Computed values

| Formula | Space group | Theory | Result |
|---|---|---|---|
| TaS (tantalum monosulfide) | P-6m2 | DFT (r2SCAN) | formation energy -0.8 eV/atom |
| Li2Sr8O(O2)8 | I4/mmm | PBEsol, on the structure from r²SCAN, of the electrons alone, at long wavelengths | PBEsol refractive index 1.832; Δn (PBEsol) 0.076 |